The F-O pair (F off-centre on a vacant Co site and interstitial O) in Co (Fm-3m) (108-site supercell, 2.43 Å apart, sharing no host neighbours, F beside 4 Co, O beside 5 Co) was studied in r2SCAN meta-GGA, where its magnetic moment of F equals 0.10 μB and its magnetic moment of O equals 0.19 μB.